formula, space group, case, method, net Bader charge of rhenium [e], local magnetic moment on Re [Bohr magnetons], defect relaxation volume [Å³], shortest Re-Ni interatomic distance [Å], shortest Re-Si interatomic distance [Å]
Ni3Si, Pm-3m, Re on Ni's site, r2SCAN, -0.19, 0.43, 6.7, 2.51, 2.52